Within PBEsol+SOC, the platinum nickel oxide PtNi3O6 (space group R3, No. 146) (+3% biaxial strain in the (0001) plane) is found to have a net magnetization of 0.00 μB/atom. ZnErAsO (space group R-3m, No. 166) was studied in DFT (r2SCAN), where its net magnetization equals 0.73 μB/atom. Mn3AgAs (space group P-4m2) was studied in hybrid DFT (HSE06) (remark: doubtful: it relaxed to a cell whose proportions differ from the given one's by over 8%), where its net magnetization equals 0.00 μB/atom. Within DFT (LDA), HfVBr6 (space group P-31m) is found to have a net magnetization of 0.00 μB/atom. the indium chromium oxide InCrO2 (space group R-3m, No. 166) was studied in hybrid DFT (HSE06), where its net magnetization equals 0.75 μB/atom. the hafnium manganese nitride Hf2MnN (space group Cmcm, No. 63) was studied in DFT-PBEsol, where its net magnetization equals 0.80 μB/atom. the cesium iron fluoride CsFeF6 (space group R-3m, No. 166) (on the lattice of CsOsF6) was studied in DFT (r2SCAN), where its net magnetization equals 0.38 μB/atom. rhombohedral V2O3 (+1.6% uniaxial strain along [0001]) was studied in DFT (r2SCAN), where its net magnetization equals 0.80 μB/atom.